Simulation summary

We ran r²SCAN ΔSCF on r²SCAN+rVV10 geometries on a Si atom (in C4H13NSi2; bonded to N and C, and to 3 Rh of the surface) of reacted SiMe3(NHSiMe3) (split into C4H13NSi2 (on Rh) and 2 × CH3 (on Rh)) on bare Rh(111) (coverage 1.01 per nm²) (remark: not checked against measurements; other products may be lower) and found that its core-level Si 2p3/2 binding-energy shift (relative to Si bonded to N and 3 C in gaseous SiMe3(NHSiMe3), after adding the adsorbate-free surface's work function) is -0.73 eV, its initial-state part of the Si 2p3/2 shift (relative to Si bonded to N and 3 C in gaseous SiMe3(NHSiMe3), after adding the adsorbate-free surface's work function) is 2.24 eV and its final-state (screening) part of the Si 2p3/2 shift (relative to Si bonded to N and 3 C in gaseous SiMe3(NHSiMe3), after adding the adsorbate-free surface's work function) is -2.97 eV. When an isolated pair of neutral P and Kr atoms (lowest electronic state found, classical scattering by the repulsive part of the potential, by centre-of-mass energy) is calculated with scalar-relativistic ωB97M-V (remark: not checked against measurements), the diffusion cross section at 100 eV is 3.96 Å², the diffusion cross section at 300 eV is 2.25 Å², the diffusion cross section at 1000 eV is 1.07 Å² and the diffusion cross section at 3000 eV is 0.502 Å². When the band of the twist of NH2 bonded to two Si (mixed with the Mo-N stretch of N bonded to Mo and Si; the higher in wavenumber of 2 such; one mode per cell) at the reacting site after the step N-MoF5* + NH3 → N-MoF4(NH2)* + HF (earlier: MoF6 binds at N-H and loses F as HF; one surface proton had also moved) on β-Si3N4(0001) surface terminated with 6.0 NH2 and 6.0 NH per nm² (slab model with a cell area of 1.5 nm²) is calculated with rev-vdW-DF2 (remark: not checked against measurements; the product may have lower forms), the absolute IR intensity A per cell (E-field perpendicular to the surface) is 15 km/mol. When a surface Ga atom (bonded to 3 O, and to N of the adsorbate; 1.1 Å below the adsorbate-free surface's top heavy atom) beside reacted SiH3(NiPr2) (split into C6H16NSi (on Ga and O) and H (on Zn)) on clean a-InGaZnO4 slab (adsorbed at an areal density of 0.86/nm²) is calculated with r²SCAN ΔSCF on r²SCAN+rVV10 geometries (remark: its lab check passed, but had no case like this; one small patch, and a learned potential made the glass; its calibration, in a metal, may not carry over; other products may be lower), the Ga 2p3/2 binding energy (referenced to the vacuum level of the adsorbate-free surface, calibrated to one measured line) is 1124.01 eV. When Pt on C's site in 3C-SiC [F-43m] (charge +1, 1 unpaired electron, no free-carrier scattering, 1e20 defects/cm³) is calculated with r²SCAN + T-matrix and Boltzmann transport (remark: this method missed its lab check on dopants that give free carriers; the defect's scattering is probably a little low; leaves out scattering by the defect's spin or reorientation), the lattice thermal conductivity κL at 200 K is 179 W/mK, the lattice thermal conductivity κL at 400 K is 133 W/mK and the lattice thermal conductivity κL at 600 K is 103 W/mK. We ran r2SCAN meta-GGA on S at the Σ13 (320)[001] symmetric tilt grain boundary in fcc Cu (one solute atom per 0.69 nm²) (remark: not checked against measurements) and found that its solute energy at the most stable free-surface site on either side of the fracture, relative to substitutional solution in bulk Cu (negative = segregates) is -2.68 eV. We ran harmonic transition-state theory on rev-vdW-DF2 on the reaction cyclo[C(CH3)CH2CH2CH2CH2]* → cyclo[C(CH3)CH2CH2CH2CH]* + H* on Pt(111) (remark: this method missed its lab check on barriers) and found that its log10 of the rate constant of the forward reaction in s⁻¹ at 200 °C is 8.3, its log10 of the rate constant of the forward reaction in s⁻¹ at 300 °C is 9.1, its log10 of the rate constant of the forward reaction in s⁻¹ at 400 °C is 9.7 and its log10 of the reverse reaction rate per site in s⁻¹ at unit coverages and 300 °C is 4.6. When KBi2 [Fd-3m] (structure optimized with r2SCAN) is calculated with HSE06 + Boltzmann transport with a constant mean free path (remark: the same calculation in r2SCAN missed its lab check; without dispersion, so weakly bound layers or chains may lie too far apart), the nH(295 K) from the magnitude of the mean Hall coefficient is 9.74 ×10²² cm⁻³ and the Hall mobility per nm of mean free path at 295 K is 0.441 cm²/Vs.